Computed values

Cs3K2CuP2 (space group R-3m)
functional: r2SCAN+rVV10
m_e* in the ab plane: 0.60 m0
electron mass parallel to the c-axis: 0.42 m0

Pd6PtBi (space group P4/mmm)
functional: DFT-r2SCAN
electron occupation of the 6p subshell per bismuth atom: 2.9
occupied Bi 6p band centre relative to E_F: -4.58 eV

CaPd2F8 (space group C2/m)
functional: DFT-r2SCAN
G-modulus: 18.5 GPa
elastic modulus (E): 49.0 GPa
Poisson's ratio ν: 0.33
mass density: 4.29 g/cm³
bulk modulus −V(∂P/∂V): 41.3 GPa
universal anisotropic index: 4.5

CeOI2 (space group R3m)
functional: r2SCAN+rVV10
electron occupation of the 5p subshell per iodine atom: 5.1
occupied I 5p band center relative to the valence band maximum: -1.99 eV

KLiS5 (space group P-1)
functional: r2SCAN+rVV10
V/N: 23.0 Å^3/atom

Ni2Pd4As3 (space group Amm2)
functional: DFT-r2SCAN
bulk resistivity times mean free path along the axis where the product is largest: 14.3 ×10⁻¹⁶ Ω m²

CeGaSe2 (space group P21/m)
functional: DFT-r2SCAN
m_h at 8° to [001]: 19 m0
hole mass 8° off the bc-plane normal: 49 m0

BaMg2FeH8 (space group P-3m1)
functional: DFT-r2SCAN
bulk/shear modulus ratio: 1.29
longitudinal wave velocity: 5.77 km s⁻¹
v_t: 3.56 km s⁻¹
mean acoustic wave velocity: 3.93 km s⁻¹
Debye temperature T_D: 539 K
minimum lattice contribution to the thermal conductivity: 1.5 W/(m·K)

Li2UZrO6 (space group R3)
functional: DFT-r2SCAN
formation enthalpy: -3.12 eV atom⁻¹

Rb2Pa2PuTe6 (space group C2/m)
functional: DFT-HSE06
calculated minimum vertical gap between the valence and conduction bands: 0.39 eV

NiHf3S6 (space group R-3)
functional: DFT-r2SCAN
V/N: 19.3 Å^3/atom

SrCaAg2Bi2 (space group P-3m1)
functional: r2SCAN+rVV10
V/N: 27.9 Å^3/atom

ZrV2Pd9 (space group R-3m)
functional: DFT-r2SCAN
DOS at E_F: 0.56 per eV per atom

rock-salt YbSe (space group Fm-3m)
functional: r2SCAN+rVV10
partial DOS of Yb 5d states at E_F per eV and Yb atom: 0.036
partial DOS of Yb 4f states at E_F per eV and Yb atom: 0.88
partial DOS of Se 4p states at E_F per eV and Se atom: 0.030

α-TiAu
functional: DFT-r2SCAN
bulk modulus: 156 GPa

Li5YS4 (space group Immm)
functional: DFT-r2SCAN
hull distance: 44 meV atom⁻¹
cohesion energy: 4.09 eV atom⁻¹
mass density: 2.26 g/cm³

CoNi4Pt3 (space group C2/m)
functional: DFT-r2SCAN
bare plasma frequency ω_pl: 5.75 eV
square root of the mean-square Fermi velocity: 4.88 ×10⁵ m/s
product of resistivity and mean free path: 8.95 ×10⁻¹⁶ Ω m²
plasma frequency along the direction where it is lowest: 4.57 eV
largest principal plasma frequency: 6.70 eV
ρλ along the most favorable axis: 6.54 ×10⁻¹⁶ Ω m²

NiPdAl2 (space group P4/mmm)
functional: DFT-r2SCAN
optical reflectivity R at 450 nm: 40 %
optical reflectivity R at 550 nm: 29 %
optical reflectivity R at 633 nm: 42 %
optical reflectivity R at 650 nm: 48 %

K2SnO2 (space group P212121)
functional: DFT-r2SCAN
hull distance: 0.0 meV atom⁻¹
cohesion energy: 3.69 eV atom⁻¹
mass density: 3.50 g/cm³
spin-orbit-corrected formation energy per atom: -1.555 eV atom⁻¹

Sr4Y2Cu4Fe2O15 (space group Fmmm)
functional: r2SCAN+U
G-modulus: 67.5 GPa
elastic modulus (E): 174 GPa
Poisson's ratio ν: 0.29
mass density: 5.74 g/cm³
bulk modulus −V(∂P/∂V): 137 GPa
universal anisotropic index: 0.47

C19H14F2O5 (space group P-1)
functional: r2SCAN+rVV10
shortest C–H bond length: 1.08 angstrom
shortest C–O bond length: 1.21 angstrom
shortest C–C distance: 1.37 angstrom
shortest C–F bond length: 1.37 angstrom

MnCrI4 (space group C2/m)
functional: r2SCAN+U+rVV10 shifted to the HSE06 gap
static refractive index n(0): 2.20
electronic dielectric constant: 4.82
refractive index at 589 nm: 2.30
birefringence Δn at long wavelengths: 0.106
birefringence Δn at 589 nm: 0.355
lowest photon energy with direct absorption coefficient α_dir ≥ 1 μm⁻¹: 1.83 eV

ZrIr4Zn2Ge (space group P4/mmm)
functional: DFT-r2SCAN
partial DOS of Zr 4d states at E_F per eV and Zr atom: 0.16
partial DOS of Ir 5d states at E_F per eV and Ir atom: 0.24
partial DOS of Zn 3d states at E_F per eV and Zn atom: 0.009
partial DOS of Ge 4s states at E_F per eV and Ge atom: 0.088
partial DOS of Ge 4p states at E_F per eV and Ge atom: 0.076

CaRh2Ge2 (space group I4/mmm)
functional: DFT-HSE06
calculated E_gap: 0.00 eV